When an isolated slab with 6 metal-atom layers built from bulk ferroelectric Pca21 ZrO₂ in the (001) orientation (polar axis [001], (1×2) surface cell of 53 Å² with 1 × (OH⁻ adsorbed on the P+ surface, H⁺ on the P− surface)) is calculated with HSE06 on r²SCAN+rVV10 geometries (remark: not checked against measurements; sensitive to the arrangement of H; the k-mesh can miss a band edge), the ionisation energy (polarization's positive face) is 8.78 eV, the ionisation energy (polarization's negative face) is 7.47 eV, the electron affinity (polarization's positive face) is 3.73 eV, the electron affinity (polarization's negative face) is 2.42 eV and the calculated band gap (counting any surface states) is 5.05 eV. We ran HSE06 on r²SCAN+rVV10 geometries on a slab model of the monoclinic Hf₀.₅Zr₀.₅O₂ (-101) surface (P21/c, free-standing, 8 cation layers) (ordering: alternating Hf/Zr planes, biaxial strain: -3%, adsorbates: none) (remark: not checked against measurements; the k-mesh can miss a band edge) and found that its ionisation energy (mean of both faces) is 7.38 eV, its electron affinity (mean of both faces) is 2.05 eV and its calculated band gap (counting any surface states) is 5.33 eV. We ran r²SCAN+rVV10 on an isolated slab with 4 metal-atom layers built from bulk P42/nmc HfO₂ in the (110) orientation (orientation given for a 3.6 × 3.6 × 5.2 Å bulk cell, uncapped, in-plane lattice optimized within the film's symmetry, areas referred to the as-cut film) (remark: not checked against measurements; keeps its phase only while its symmetry is held; the k-mesh can miss a band edge) and found that its ionisation energy (mean of both faces) is 7.69 eV, its electron affinity (mean of both faces) is 4.00 eV and its calculated band gap (counting any surface states) is 3.69 eV.